orthorhombic germanium dioxide (Pnma), Ga substituting for Ge (Ga_{Ge}), 1 out of 8; DFT (r2SCAN); total spin moment per cell: 0.999 Bohr magnetons; maximum spin magnetic moment on a single atom: 0.253 Bohr magnetons
BaMg2AgZn (I4mm); MS0 (remark: doubtful: it includes the strain energy of another functional's geometry); E_f: -0.21 eV atom⁻¹
monoclinic FrAg2CuSe2 (C2/m), neutral Ag monovacancy (V_{Ag}), supercell size: 24 atoms; HISS; computed largest energy gap near the Fermi level: 2.415 eV; total spin moment per cell: 1 Bohr magnetons; maximum spin magnetic moment on a single atom: 0.242 Bohr magnetons
monoclinic ordered In0.75Ga0.25Se (Pm), sheet, 1 monolayer; PBEsol+D3 (remark: doubtful); EA: 4.47 eV
cubic AgAl (Pm-3m); DFT (PBEsol) (remark: doubtful); density of electronic states g(E) within roughly 0.4 eV on either side of the Fermi level: 0.453 states/eV per atom
delafossite silver indium oxide (R-3m), Ru substituting for Ag (Ru_{Ag}), 1 out of 7; DFT (PBEsol) (remark: doubtful: differences from other cells or methods may come from unequal k-meshes, smearings or other settings); maximum spin magnetic moment on a single atom: 1.716 Bohr magnetons
monoclinic indium niobate (C2/m); hybrid DFT (HSE06); computed minimum direct band gap: 5.476 eV
trigonal InCdTiCl6 (11-20) (P312), thickness t = 6.6 Å; HSEsol (remark: doubtful: it includes the strain energy of another functional's geometry); surface energy γ: 0.12 J/m²
orthorhombic ordered HgS0.25Se0.75 (Pmn21), As substituting for Se (As_{Se}) (site 1 of 2), 1 out of 12; BLYP (remark: doubtful); total spin moment per cell: 0.499 Bohr magnetons; maximum spin magnetic moment on a single atom: 0.059 Bohr magnetons
trigonal YGa3Al2 (P-3m1); DFT (r2SCAN); E_f: -0.34 eV atom⁻¹
orthorhombic La2Cu3Ge (Fmmm), neutral Ge monovacancy (V_{Ge}), supercell size: 36 atoms; DFT (LDA); density of electronic states g(E) within roughly 0.4 eV on either side of the Fermi level: 0.711 states/eV per atom
monoclinic La3Al4Ge2 (010) (C2/m), thickness t = 4.3 Å; PET-OMat-S (machine-learned potential); surface energy γ: 1.03 J/m²
tetragonal Ca2NiAgC (P4/mmm); DFT (PBEsol); bulk elastic modulus: 73 GPa
NbW3S3Se5 (Pm), As substituting for S (site 2 of 3), 1 in 6; r²SCAN+rVV10; a-axis lattice constant: 5.729 Å; b: 3.308 Å; average of the 3 shortest interatomic distances from the doping site: 2.545 Å; relative variation of the volume per atom: 0.183 %
monoclinic Mg2HfO4 (100) (C2/m), thickness t = 15.8 Å; hybrid DFT (HSE06); EA: 1.76 eV
monoclinic NiPS (010) (P21/c), thickness t = 10.9 Å; r²SCAN+rVV10; work function Φ: 5.45 eV
tetragonal V2Mn3Al (P4/mmm); DFT (PBEsol); elastic tensor component C13: 137.1 GPa; elastic tensor component C33: 359.6 GPa; elastic tensor component C44: 87.12 GPa; maximum spin magnetic moment on a single atom: 0.948 Bohr magnetons; Poisson's ratio νH in the Hill approximation: 0.292; isotropic aggregate VP: 7.107 km s⁻¹
rhombohedral Y8SnSb3Te4 (R-3m); optB88-vdW (remark: doubtful: it includes the strain energy of another functional's geometry); E_f: -1.31 eV atom⁻¹
rhombohedral Ba6Sr8Ni (0001) (R-3), thickness t = 13.9 Å; hybrid DFT (HSE06); density of electronic states g(E) within roughly 0.2 eV on either side of the Fermi level: 0.971 states/eV per atom
monoclinic Hf2SnSSe5 (Cm); HISS; computed bandgap: 1.10 eV
orthorhombic Al2GaPAs2 (010) (Imm2), thickness t = 5.9 Å; revTPSS (remark: doubtful: it includes the strain energy of another functional's geometry); surface energy γ: 0.84 J/m²
rhombohedral MoRuCoSi3 (R3m), W substituting for Mo (W_{Mo}) (4-fold site), 1 out of 6; DFT (PBEsol); substitution energy: 0.29 eV
monoclinic Mg5YAg6 (P2/m), In substituting for Mg (In_{Mg}) (site 1 of 3), dopant: In, 10%; DFT (r2SCAN); a-axis lattice constant: 4.822 Å; b: 6.669 Å; lattice parameter c: 7.590 Å; average of the 14 shortest interatomic distances from the doping site: 3.123 Å; relative variation of the volume per atom: 0.357 %
defect wurtzite HC2N3 (110), thickness t = 3.9 Å; DFT (LDA) (remark: doubtful: it includes the strain energy of another functional's geometry); surface energy γ: 0.73 J/m²
tetragonal Zr2TiNbN4 (110) (P4mm), thickness t = 4.4 Å; DFT (r2SCAN); work function Φ: 2.70 eV
Zr2PtS6 (C2/m); rev-vdW-DF2; computed bandgap: 1.13 eV
tetragonal Ba2SrZn (P4mm); DFT (PBEsol); average volume per atom: 42.6 Å³/atom
GeP, sheet; DFT (r2SCAN); a-axis lattice constant: 3.632 Å; thickness t measured between outermost atomic centres: 4.529 Å
YCoSb2 (P4/nmm), (100) surface, 8.5 Å film; DFT (LDA) (remark: doubtful: it includes the strain energy of another functional's geometry); surface energy γ: 1.14 J/m²
B2 TiRu (Pm-3m), La substituting for Ti, 25% La; DFT (r2SCAN); a-axis lattice constant: 3.193 Å; average of the 8 shortest interatomic distances from the doping site: 2.766 Å; relative variation of the volume per atom: 12.93 %
monoclinic ordered W0.5Mo0.5S1.5Se0.5 (P2/m), sheet, 2-layer; r²SCAN+D3(BJ); computed minimum direct band gap: 1.636 eV
tetragonal Fe4Pt5Ni4 (101) (I4/m), thickness t = 3.4 Å; DFT (PBEsol); work function Φ: 4.70 eV